DFT results

MS0 gives Nb3MoRu2 (No. 123) (+1.5% uniaxial strain along [001], other dimensions held) (remark: doubtful: the k-mesh, or the interpolation on it, may be too coarse) an average DOS within approximately ±0.2 eV of the Fermi level of 0.704 states/eV per atom.

GGA-PBEsol predicts that WNi4 (No. 87) has an average DOS within approximately ±0.2 eV of the Fermi level of 0.923 states/eV per atom.

r²SCAN predicts that PtCu3 (P4/nmm) (+1.2% biaxial strain in the (001) plane) has an average DOS within approximately ±0.2 eV of the Fermi level of 0.455 states/eV per atom and a half-trace of the in-plane stress tensor (compression negative) of 1.077 GPa.

PBEsol+SOC gives CrVMoN3 (P3m1) (on the lattice of CrVZrN3) (remark: doubtful) an average DOS within approximately ±0.2 eV of the Fermi level of 0.659 states/eV per atom, a largest single-site spin moment (m_max) of 2.211 μ_B and a maximum absolute site-resolved orbital moment m_orb of 0.024 μ_B.

LDA (VWN) predicts that Na2LiVH6 (No. 225) has an average DOS within approximately ±0.2 eV of the Fermi level of 0.643 states/eV per atom, a spin polarization around the Fermi energy of 100 % and a largest single-site spin moment (m_max) of 1.677 μ_B.

GGA-PBEsol gives Nb5MoCo4 (No. 123) an average DOS within approximately ±0.2 eV of the Fermi level of 1.185 states/eV per atom.

r²SCAN gives Hf3B4 (No. 71) (at 10 GPa) an average DOS within approximately ±0.2 eV of the Fermi level of 0.323 states/eV per atom.

GGA-PBEsol predicts that Ba2Zn2Ge (No. 15) (remark: doubtful) has an average DOS within approximately ±0.2 eV of the Fermi level of 0.673 states/eV per atom.

HSE predicts that Ta2WSiC4 (No. 156) (+2.25% biaxial strain in the (0001) plane) has an average DOS within approximately ±0.2 eV of the Fermi level of 0.402 states/eV per atom.

TASK gives MoAl8 (I4/mmm) an average DOS within approximately ±0.2 eV of the Fermi level of 0.429 states/eV per atom.

r²SCAN predicts that Sn2ZrSe4Te2 (No. 164) has an average DOS within approximately ±0.2 eV of the Fermi level of 0.169 states/eV per atom.

LDA predicts that Mn5Zn (No. 65) (on the lattice of Mn5Al) has an average DOS within approximately ±0.2 eV of the Fermi level of 1.079 states/eV per atom, a spin polarization around the Fermi energy of 52.39 % and a largest single-site spin moment (m_max) of 2.298 μ_B.

GGA-PBEsol gives Hf3GeN (No. 63) (+0.8% biaxial strain in the (100) plane) an average DOS within approximately ±0.2 eV of the Fermi level of 0.380 states/eV per atom, a strain-induced change in total energy of 1.506 meV per atom and a half-trace of the in-plane stress tensor (compression negative) of 2.158 GPa.

optB88-vdW gives SnSeTe (No. 156) an average DOS within approximately ±0.2 eV of the Fermi level of 0.585 states/eV per atom and a mean magnitude of the group velocity on the Fermi surface of 6.886 10⁵ m/s.

r²SCAN gives Sb2GaP3 (No. 71) an average DOS within approximately ±0.2 eV of the Fermi level of 0.388 states/eV per atom.

GGA-PBEsol gives FePdNi (No. 44) an average DOS within approximately ±0.2 eV of the Fermi level of 0.729 states/eV per atom, a mean magnitude of the group velocity on the Fermi surface of 3.722 10⁵ m/s, a spin polarization around the Fermi energy of -57.05 %, a largest single-site spin moment (m_max) of 2.854 μ_B and a total energy with respect to the Amm2 structure of -6.28 meV per atom.

r²SCAN gives UFeS3 (No. 63) (+0.8% uniaxial strain along [001]) (remark: doubtful: the cell isn't fully relaxed) an average DOS within approximately ±0.2 eV of the Fermi level of 0.192 states/eV per atom, a spin polarization around the Fermi energy of 45.95 %, a largest single-site spin moment (m_max) of 3.432 μ_B, a strain-induced change in total energy of 0.350 meV per atom and an applied uniaxial stress (σ > 0 for tension) of 0.518 GPa.

OFR2 gives B19 TiPt (Pmma) (-1% biaxial strain in the (100) plane) an average DOS within approximately ±0.2 eV of the Fermi level of 0.908 states/eV per atom and a mean magnitude of the group velocity on the Fermi surface of 3.609 10⁵ m/s.

r²SCAN predicts that In2AlAsSb2 (F222) (+2% uniaxial strain along [001]) has an average DOS within approximately ±0.2 eV of the Fermi level of 0.386 states/eV per atom, a strain-induced change in total energy of 2.571 meV per atom and an applied uniaxial stress (σ > 0 for tension) of 1.628 GPa.

BLYP gives LaIrAs (I41md) (-4.5% uniaxial strain along [100]) (remark: doubtful: the average over energy may be far from the value at the Fermi level itself, and can even change the other way) an average DOS within approximately ±0.2 eV of the Fermi level of 0.557 states/eV per atom.

GGA-PBEsol predicts that Ag2Cu4Pt (No. 44) (+3.6% uniaxial strain along [100], other dimensions held) has an average DOS within approximately ±0.2 eV of the Fermi level of 0.312 states/eV per atom, a strain-induced change in total energy of 10.93 meV per atom and an applied uniaxial stress (σ > 0 for tension) of 7.194 GPa.

vdW-DF2 gives TaIr2 (No. 65) (-4.5% uniaxial strain along [100]) an average DOS within approximately ±0.2 eV of the Fermi level of 0.512 states/eV per atom.

HSE gives SnCd2S2Se (No. 107) an average DOS within approximately ±0.2 eV of the Fermi level of 0.080 states/eV per atom.

LDA gives CTe2 (Cmce) (remark: doubtful: it relaxed to a cell whose proportions differ from the given one's by over 8%) an average DOS within approximately ±0.2 eV of the Fermi level of 0.125 states/eV per atom.